Task: estimate the r2SCAN meta-GGA result for Co2B (#140).
Answer: resistivity times mean free path along worst axis 16.0 ×10⁻¹⁶ Ω m² and spin polarisation of current 51 %

Task: estimate the r2SCAN meta-GGA result for ZrTiMoPt (#216).
Answer: plasma frequency 3.40 eV, rms Fermi velocity 4.14 ×10⁵ m/s and resistivity times mean free path 18.7 ×10⁻¹⁶ Ω m²